Calculated properties

With r2SCAN, we obtain for K2AgAlAs2 (Ibam) a strongest infrared line of 259 cm⁻¹, a strength of the strongest infrared line of 534 km/mol per formula unit, a strength per volume of all the infrared lines of 8.21 km/mol per Å³, a share of the strongest infrared line in the strength of all of 43 % and a highest vibration at Γ, without the longitudinal shift of 344 cm⁻¹.